First-principles data

[r2SCAN with HSE06 band edges] tetragonal Li2CN2 (space group I4/mmm, No. 139), vanadium on the lithium site: zero phonon line (hole capture at charge 0) = 3.26 eV, relaxation energy (hole capture at charge 0) = 1.09 eV, mean phonon energy (hole capture at charge 0) = 80 meV, classical barrier to nonradiative capture (hole capture at charge 0) = 1.09 eV, emission peak if radiative (hole capture at charge 0) = 2.17 eV, emission width at 300 K (hole capture at charge 0) = 0.73 eV
[r2SCAN+rVV10 with HSE06 band edges] orthorhombic CuKS (space group Pnma, No. 62), hydrogen interstitial defect (H_i): zero phonon line (hole capture at charge -1) = 1.81 eV, relaxation energy (hole capture at charge -1) = 0.37 eV, mean phonon energy (hole capture at charge -1) = 68 meV, classical barrier to nonradiative capture (hole capture at charge -1) = 1.39 eV, emission peak if radiative (hole capture at charge -1) = 1.43 eV, emission width at 300 K (hole capture at charge -1) = 0.40 eV